Computed values

Formula, System, Method, Remark, Result
reaction Mo(N(CH3)2)4* → Mo(N(CH3)2)3* + N(CH3)2* on Mo(110), -, RPBE//rev-vdW-DF2, the top lies below the separated reactants or products, reaction barrier measured from the adsorbed reactant -0.04 eV; transition-state energy relative to the gas-phase reactant -0.52 eV
elementary reaction Ru(acac)3(ads) → Ru(CH3C(O)CHC(CH2)O)(acac)2(ads) + H(ads) on the Ru(10-15) surface, acac: acetylacetonate, RPBE//rev-vdW-DF2, -, reaction barrier measured from the adsorbed reactant 0.73 eV; transition-state energy relative to the gas-phase reactant -0.71 eV
reaction RhCp(CO)2* → RhCp(CO)* + CO* on Rh(111) precovered with 3.8 NH per nm², 1.57 nm² cell, rev-vdW-DF2, this method missed its lab check on clean surfaces' barriers, "reaction barrier measured from the adsorbed reactant 0.28 eV; transition-state energy relative to the gas-phase reactant -2.60 eV; transition-state energy relative to that on the clean surface, both referenced to the gas phase 0.53 eV"
reaction Mo((CH3)3CN)(N(CH3)2)* → Mo(N(CH3)2)* + (CH3)3CN* on Si-terminated tetragonal MoSi2(112), -, optB88-vdW//rev-vdW-DF2, the same calculation in rev-vdW-DF2 missed its lab check; an earlier saddle may be higher; the saddle is mainly another motion than the bond's breaking, reaction barrier measured from the adsorbed reactant 1.39 eV
reaction Al(acac)* → Al* + acac* on Al-terminated θ-CuAl2(001), acac: acetylacetonate, rev-vdW-DF2, this method missed its lab check; the surface itself rearranges; DFT didn't follow the whole path, reaction barrier measured from the adsorbed reactant 0.63 eV